Computed values

Q: What does DD-r2SCANH give for Ba2CN2Cl2 in C2/m, monoclinic?
A: The calculated smallest direct gap is 6.788 eV.

Q: What does HSE06+D3 give for C26H16Te2 in P21/c, monoclinic?
A: The calculated smallest direct gap is 2.725 eV.

Task: estimate the DD-r2SCANH result for C4H8N10O8 in P-1, triclinic (ε_biax = -1.5% in the (001) plane).
Answer: calculated smallest direct gap 5.396 eV

Q: What does PBEsol give for SiGe in P-4m2 (+1.5% biaxial strain in the (100) plane)?
A: The calculated smallest direct gap is 0.302 eV.